| compound | space group | system | functional | remark | result |
|---|---|---|---|---|---|
| W2Ta | No. 164 | - | DFT-PBE | without LO-TO splitting | highest zone-center phonon frequency 187 cm⁻¹ |
| ordered InP0.375As0.625 | No. 6 | Pm ordered phase, 50% dissimilar pairs | MACE-MPA-0 (machine-learned potential) | - | energy relative to the Pm order with 46% unlike pairs -4.160 meV/atom |
| Ru2CoAl3 | Pmmm | - | rev-vdW-DF2 | - | calculated band gap 0.00 eV |
| Cd2SSe | P-4m2 | - | vdW-DF2 | - | lowest optical phonon at the zone centre (negative if imaginary) 39.62 cm⁻¹ |
| Ta3BiN4O4 | No. 8 | - | DFT-PBEsol | - | calculated smallest direct gap 1.409 eV |
| CeMg | No. 221 | ε_[001] = +2.4%, uniaxial | DFT-PBEsol | without LO-TO splitting | highest zone-center phonon frequency 226 cm⁻¹ |
| Li3Co4SnO8 | No. 12 | - | PBE+U | - | lattice constant a 10.29 Å; lattice constant b 6.101 Å; lattice constant c 6.079 Å; β of the conventional cell 125.2 ° |
| MgSnSb2 | No. 160 | - | DFT-PBE | - | volume 35.7 Å³ per atom |
| Cu2ZnSiTe4 | No. 121 | - | DFT (LDA) | - | formation energy -0.15 eV per atom |
| ordered Hf0.5Zr0.5O2 | No. 113 | - | DFT-PBEsol | without LO-TO splitting | highest zone-center phonon frequency 784 cm⁻¹ |
| Re3Mn3Pt2 | No. 187 | - | revPBE | - | calculated band gap 0.00 eV |
| Ga2AsCl | No. 31 | - | DFT-PBEsol | doubtful | mean electronic relative permittivity 9.969; long-wavelength refractive index (mean over directions) 3.157 |
| PbGe | No. 216 | - | AM05 | without LO-TO splitting | highest zone-center phonon frequency 180 cm⁻¹ |
| TiMo2TaSe8 | No. 25 | - | LDA+U | - | density of states within about 0.4 eV of the Fermi level 0.437 states/eV per atom |
| ScBiTi2O6 | No. 146 | - | DFT-PBE | - | formation energy -2.55 eV per atom |
| Hf2TiGeO8 | No. 3 | - | DFT (r2SCAN) | doubtful | hole mass (harmonic mean over directions) 2.959 m_e |